formula; case; theory; remark; initial-state part of the C 1s shift (relative to C bonded to 3 H and C in gaseous SiMe3(NEt2), after adding the adsorbate-free surface's work function) [eV]
adsorbate-free Ru(0001); "C atom (bonded to 3 H and C; one of 2 alike) of intact adsorbed SiMe3(NEt2), surface coverage 0.99 nm⁻²"; r²SCAN ΔSCF on r²SCAN+rVV10 geometries; not checked against measurements; 1.99